First-principles data

formula, system, functional, remark, Bader charge on Zn in the ground state [e], "final-state partial charge on Zn from Bader analysis, including the charge of the core hole [e]"
wurtzite (B4) ZnO with a bare (101̄0) surface, "surface Zn atom (bonded to 3 O, and to F of the adsorbate; 0.1 Å above the adsorbate-free surface's top heavy atom; Zn-O 1.93 to 2.06 Å, Zn-adsorbate F 1.86 Å; one of 2 alike) beside reacted NF3 (split into FN (on O) and 2 × F (on Zn)), surface coverage 0.75 nm⁻²", r2SCAN on r2SCAN+rVV10 geometries, other products may be lower, 1.34, 1.93